{"formula": "O vacancy holding two H in amorphous InGaZnO4 (cooled at 270 K/ps)", "case": "mean across sites", "xc": "HSE06", "remark": "a learned potential made the glass; not checked against measurements; the RPA puts such levels lower in energy", "transition level ε(0/+2) measured down from the CBM [eV]": -0.52, "trap depth below EC of the (+2/0) level, after any downhill migration hop in each charge state [eV]": -0.44}